compound; space group; case; method; mean outward displacement of first-shell atoms from the defect site [Å]; maximum displacement of a host atom from its unrelaxed position [Å]
W3MoSi8; P4/mmm; neutral tungsten-site vacancy (V(W)) (site 1 of 2), 48 atoms per supercell; r2SCAN meta-GGA; -0.039; 0.052
Pt3CuAl2; P4/mmm; neutral copper-site vacancy (V(Cu)), 24 atoms per supercell; r2SCAN meta-GGA; -0.016; 0.051
URuSn; P31m; neutral antisite tin on the ruthenium sublattice (Sn(Ru)) (next to 6 Sn and 3 U), 27 atoms per supercell; DFT (PBEsol); 0.111; 0.176
Sn3Ge12Si; Pm; neutral germanium-site vacancy (V(Ge)) (site 3 of 12), 32 atoms per supercell; r2SCAN meta-GGA; -0.410; 0.582
Ti2Mo2C3; R-3m; neutral molybdenum-site vacancy (V(Mo)), 28 atoms per supercell; r2SCAN meta-GGA; -0.012; 0.112
Zr3W3N4; C2; neutral Zr-on-W antisite (site 2 of 2), 30-atom cell; r2SCAN meta-GGA; 0.071; 0.095
Hf2ZrCo9; C2/m; neutral hafnium-site vacancy (V(Hf)), 36 atoms per supercell; DFT (PBEsol); -0.033; 0.268
TaNbV2O10; P1; neutral oxygen-site vacancy (v(O)) (site 8 of 10), 28 atoms per supercell; HSE06 hybrid DFT; -0.057; 2.517
Mn4AuSiC2; P-6m2; neutral antisite silicon on the gold sublattice (Si(Au)), 32 atoms per supercell; r2SCAN meta-GGA; -0.019; 0.049
AuAg12Sn3; Amm2; neutral Sn-on-Ag antisite (site 6 of 7), 32-atom cell; r2SCAN meta-GGA; 0.047; 0.124
Y4SnPTe2; P2/m; neutral tellurium-site vacancy (V(Te)) (site 1 of 2), 32 atoms per supercell; r2SCAN meta-GGA; 0.030; 0.057
HfNbMn2; Fm-3m; neutral antisite manganese on the hafnium sublattice (Mn(Hf)), 32 atoms per supercell; DFT (PBEsol); -0.078; 0.078
Ti4MoSi3; Cmmm; neutral Ti-on-Mo antisite, 32-atom cell; r2SCAN meta-GGA; 0.002; 0.023
PbSn2ZnS4; Cm; neutral sulfur-site vacancy (V(S)) (site 4 of 4), 32 atoms per supercell; HSE06 hybrid DFT; -0.362; 0.819
AlSCl; P21/m; neutral aluminum-site vacancy (V(Al)), 48 atoms per supercell; r2SCAN+D3(BJ); -0.305; 1.241
TaMn2Si; Fm-3m; neutral tantalum-site vacancy (V(Ta)), 32 atoms per supercell; r2SCAN meta-GGA; -0.155; 0.155
Na2PbMnBr6; R3; neutral sodium-site vacancy (V(Na)) (site 2 of 2), 30 atoms per supercell; r2SCAN meta-GGA; 0.072; 0.135
SrCaNiZn; R3m; neutral zinc-site vacancy (V(Zn)), 28 atoms per supercell; r2SCAN meta-GGA; 0.132; 0.145
In3Al5P6Sb2; Cm; neutral phosphorus-site vacancy (V(P)) (site 1 of 6), 48 atoms per supercell; r2SCAN meta-GGA; -0.089; 0.671
Pd6CuIn5; C2/m; neutral indium-site vacancy (V(In)) (site 1 of 3), 24 atoms per supercell; r2SCAN meta-GGA; 0.051; 0.156
W2MoN3; P-6m2; neutral molybdenum-site vacancy (V(Mo)), 24 atoms per supercell; DFT (PBEsol); 0.015; 0.085
Sr2Au4CuSi3; P-4m2; neutral antisite copper on the gold sublattice (Cu(Au)) (site 1 of 3), 30 atoms per supercell; r2SCAN meta-GGA; -0.073; 0.099
SnGe4Si; P1; neutral antisite tin on the germanium sublattice (Sn(Ge)) (site 3 of 8), 24 atoms per supercell; r2SCAN meta-GGA; 0.107; 0.135
Sc2Ni3Sn2; R3m; neutral Sc vacancy (13-fold site), 28-atom cell; r2SCAN meta-GGA; -0.037; 0.105
YAg; Pm-3m; neutral antisite yttrium on the silver sublattice (Y(Ag)), 32 atoms per supercell; r2SCAN meta-GGA; 0.147; 0.180
Ta5MoN6; P31m; neutral tantalum-site vacancy (V(Ta)) (6-fold site), 36 atoms per supercell; r2SCAN meta-GGA; 0.055; 0.134
SiSn; P3m1; neutral tin-site vacancy (V(Sn)) (site 4 of 4), 32 atoms per supercell; r2SCAN meta-GGA; -0.125; 0.155
MnPdO4; P21/c; neutral oxygen-site vacancy (V(O)) (next to 2 Mn and 1 Pd), 36 atoms per supercell; r2SCAN meta-GGA; 0.059; 0.202
IrPt3Ge4; Pm; neutral iridium-site vacancy (V(Ir)), 32 atoms per supercell; r2SCAN meta-GGA; -0.063; 0.164
HfSnPt2Se8; C2/m; neutral antisite hafnium on the platinum sublattice (Hf(Pt)), 24 atoms per supercell; r2SCAN+rVV10; 0.156; 0.281
La6As2P3Se; P-1; neutral antisite arsenic on the phosphorus sublattice (As(P)) (site 2 of 2), 36 atoms per supercell; r2SCAN meta-GGA; 0.032; 0.038
Mg4NiCu2; R-3m; neutral Mg-on-Ni antisite, 28-atom cell; r2SCAN meta-GGA; 0.065; 0.140